DFT results

We ran r²SCAN+rVV10 on ilmenite-type magnesium metastannate in R-3, #148 and found that its density is 5.67 g/cm³, its energy above competing phases is 5 meV/atom and its cohesive energy is 5.14 eV/atom.
We ran r²SCAN on V₅Sb₄ in I4/m, #87 (ISPIN = 1) and found that its density is 7.37 g/cm³, its cohesive energy is 3.89 eV/atom and its states at Fermi level is 0.738 per eV per atom.
We ran r²SCAN+D4 on alpha-hafnium nitride bromide and found that its density is 7.05 g/cm³ and its energy above competing phases is 11 meV/atom.
We ran r²SCAN on BaCeN₂ in P6₃/mmc, #194 and found that its density is 6.88 g/cm³, its energy above competing phases is -102 meV/atom and its cohesive energy is 5.17 eV/atom.
We ran GGA-PBE on ThRh₃ in Pm-3m, #221 and found that its density is 12.78 g/cm³, its energy above competing phases is -62 meV/atom, its cohesive energy is 6.57 eV/atom and its states at Fermi level is 0.85 per eV per atom.
When Zn3(PO4)2 (monoclinic) is measured, the density is 4 g/cm³ (288 K). When γ-zinc phosphate in P2₁/c, #14 is calculated with r²SCAN, the density is 4.02 g/cm³, the energy above competing phases is -17 meV/atom and the cohesive energy is 4.71 eV/atom.
We ran r²SCAN on ordered NaI₀.₂Cl₀.₈ in I4/m, #87 and found that its density is 2.60 g/cm³, its energy above competing phases is 33 meV/atom and its cohesive energy is 3.13 eV/atom.
We ran GGA-PBE on LaZrOs₄ in P-3m1, #164 and found that its density is 15.11 g/cm³, its energy above competing phases is 44 meV/atom, its cohesive energy is 7.53 eV/atom and its states at Fermi level is 0.92 per eV per atom.
We ran r²SCAN+rVV10 on SrOsO5 in P212121 and found that its density is 6.50 g/cm³, its energy above competing phases is -5 meV/atom and its cohesive energy is 5.30 eV/atom.
When MgAuAs in F-43m is calculated with r²SCAN, the density is 8.17 g/cm³, the energy above competing phases is 43 meV/atom, the cohesive energy is 3.11 eV/atom and the states at Fermi level is 0.11 per eV per atom.
When MgI in P-3m1 is calculated with r²SCAN+rVV10, the density is 3.43 g/cm³, the energy above competing phases is 224 meV/atom and the cohesive energy is 2.33 eV/atom.
When LaYSe₃ in Pnma, #62 is calculated with r²SCAN, the density is 5.51 g/cm³, the energy above competing phases is 5 meV/atom and the cohesive energy is 5.41 eV/atom.
When BaNb₂O₃(PO₄)₂ in Cm, #8 is calculated with r²SCAN, the density is 3.98 g/cm³, the energy above competing phases is 12 meV/atom and the cohesive energy is 6.16 eV/atom.
When LiBa₂P in P6₃/mmc, #194 is calculated with BEEF-vdW, the density is 3.52 g/cm³ and the states at Fermi level is 0.73 per eV per atom.
We ran r²SCAN on SrRh₂B₂ in Fddd, #70 and found that its density is 6.94 g/cm³, its energy above competing phases is -38 meV/atom, its cohesive energy is 5.66 eV/atom and its states at Fermi level is 0.18 per eV per atom.
When HfNI in R-3m is calculated with r²SCAN+D4, the density is 8.47 g/cm³ and the energy above competing phases is 53 meV/atom.
When NaCu₄Sb₂ in R-3m, #166 is calculated with r²SCAN, the density is 6.55 g/cm³, the energy above competing phases is 10 meV/atom, the cohesive energy is 3.23 eV/atom and the states at Fermi level is 0.24 per eV per atom.
We ran r²SCAN on CsLaRh4Ge4 in P4/nmm and found that its density is 7.36 g/cm³, its energy above competing phases is 18 meV/atom, its cohesive energy is 4.91 eV/atom and its states at Fermi level is 0.43 per eV per atom.
We ran GGA-PBE on Cs₄LiSiO₄ in I-4, #82 and found that its density is 2.25 g/cm³, its energy above competing phases is 2 meV/atom, its cohesive energy is 3.99 eV/atom and its states at Fermi level is 0.18 per eV per atom.
When Ba₃SbO in Pm-3m, #221 is calculated with r²SCAN+rVV10, the density is 5.90 g/cm³, the energy above competing phases is 27 meV/atom, the cohesive energy is 4.27 eV/atom and the states at Fermi level is 0.52 per eV per atom.
Experimentally, Na3PO4 (P-421c) has a cohesive energy of 3550.7 kJ/mol (298 K). We ran r²SCAN on trisodium phosphate (Na₃PO₄) in R3c, #161 and found that its density is 2.71 g/cm³ and its cohesive energy is 4.59 eV/atom.
We ran r²SCAN on ZrNbC₂ in R-3m, #166 and found that its density is 7.16 g/cm³, its energy above competing phases is -4 meV/atom, its cohesive energy is 7.68 eV/atom and its states at Fermi level is 0.31 per eV per atom.
We ran r²SCAN+rVV10 on TaNb4Te3S in Cm and found that its density is 8.78 g/cm³, its energy above competing phases is 73 meV/atom, its cohesive energy is 5.65 eV/atom and its states at Fermi level is 0.51 per eV per atom.
We ran r²SCAN+rVV10 on TaSe2Br2 in P-1 and found that its density is 6.38 g/cm³, its energy above competing phases is 45 meV/atom and its cohesive energy is 4.17 eV/atom.
Measurements on BiPO4 (P21/m) find a density of 6.323 g/cm³. We ran r²SCAN on BiPO4 in P21/m and found that its density is 6.19 g/cm³, its energy above competing phases is -90 meV/atom and its cohesive energy is 4.93 eV/atom.
We ran r²SCAN on Th3C2N in P-3m1 and found that its density is 10.80 g/cm³, its energy above competing phases is -5 meV/atom, its cohesive energy is 7.18 eV/atom and its states at Fermi level is 0.27 per eV per atom.
We ran r²SCAN on LuYAl2O6 in R3 and found that its density is 6.85 g/cm³ and its cohesive energy is 6.85 eV/atom.
We ran r²SCAN+rVV10 on Na₂PdH₆ in Fm-3m, #225 and found that its density is 2.80 g/cm³, its energy above competing phases is -7 meV/atom and its cohesive energy is 2.55 eV/atom.
We ran r²SCAN+rVV10 on LaTh₂Ni₂ in Cmmm, #65 and found that its density is 9.78 g/cm³, its energy above competing phases is 54 meV/atom, its cohesive energy is 5.60 eV/atom and its states at Fermi level is 1.15 per eV per atom.
When Li₂BaO₂ in C2/m, #12 is calculated with r²SCAN, the density is 4.15 g/cm³ and the cohesive energy is 4.32 eV/atom.
We ran r²SCAN+rVV10 on LaThRu₂ in Pm-3m, #221 and found that its density is 10.72 g/cm³, its cohesive energy is 6.23 eV/atom and its states at Fermi level is 0.58 per eV per atom.
When Rb₂Al₂As₂O₇ in P-3m1, #164 is calculated with r²SCAN, the density is 3.61 g/cm³ and the cohesive energy is 4.96 eV/atom.